monoclinic Sn6P2Se3S (C2/m) by r2SCAN+rVV10 -> shear modulus 29.1 GPa, Young's modulus 75.8 GPa, Poisson ratio 0.30, density 5.96 g/cm³, hydrostatic bulk modulus 63.8 GPa, universal anisotropy index 1.5
monoclinic CoNi8Rh4 (C2/m) by r²SCAN -> shear modulus 102 GPa, Young's modulus 265 GPa, Poisson ratio 0.30, density 10.2 g/cm³, hydrostatic bulk modulus 223 GPa, universal anisotropy index 0.93
hexagonal BaInGe (P63/mmc) by r²SCAN -> shear modulus 27.5 GPa, Young's modulus 67.1 GPa, Poisson ratio 0.22, density 5.70 g/cm³, hydrostatic bulk modulus 38.5 GPa, universal anisotropy index 0.46
rhombohedral Ta3C2 (R-3m) by r²SCAN -> shear modulus 178 GPa, Young's modulus 444 GPa, Poisson ratio 0.25, density 14.8 g/cm³, hydrostatic bulk modulus 292 GPa, universal anisotropy index 0.28
rhombohedral MnFeN2 (R3m) by r²SCAN -> shear modulus 55.5 GPa, Young's modulus 149 GPa, Poisson ratio 0.34, density 5.33 g/cm³, hydrostatic bulk modulus 158 GPa, universal anisotropy index 0.57
triclinic C15H12O2S (P-1) by r2SCAN+rVV10 -> shear modulus 5.3 GPa, Young's modulus 13.9 GPa, Poisson ratio 0.31, density 1.47 g/cm³, hydrostatic bulk modulus 11.6 GPa, universal anisotropy index 2.3
monoclinic Li2HPO3·H2O (P21/c) by r2SCAN+rVV10 -> shear modulus 19.9 GPa, Young's modulus 50.2 GPa, Poisson ratio 0.26, density 2.00 g/cm³, hydrostatic bulk modulus 29.7 GPa, universal anisotropy index 1.5
cubic Mn2FeCo (F-43m) by r²SCAN -> shear modulus 55.2 GPa, Young's modulus 144 GPa, Poisson ratio 0.30, density 7.39 g/cm³, hydrostatic bulk modulus 122 GPa, universal anisotropy index 5.5
monoclinic TlCr3Se5 (C2/m) by r²SCAN -> shear modulus 28.0 GPa, Young's modulus 69.9 GPa, Poisson ratio 0.25, density 6.24 g/cm³, hydrostatic bulk modulus 44.7 GPa, universal anisotropy index 0.47
tetragonal MoPt2Zn (P4/mmm) by r²SCAN -> shear modulus 104 GPa, Young's modulus 270 GPa, Poisson ratio 0.30, density 15.6 g/cm³, hydrostatic bulk modulus 229 GPa, universal anisotropy index 0.64
monoclinic molybdenum oxytrifluoride (Cm) by r2SCAN+U+rVV10 -> shear modulus 43.2 GPa, Young's modulus 103 GPa, Poisson ratio 0.20, density 4.52 g/cm³, hydrostatic bulk modulus 40.0 GPa, universal anisotropy index 3.4
monoclinic Sr5Si2N6 (C2/c) by r²SCAN -> shear modulus 41.7 GPa, Young's modulus 108 GPa, Poisson ratio 0.30, density 4.45 g/cm³, hydrostatic bulk modulus 87.5 GPa, universal anisotropy index 0.85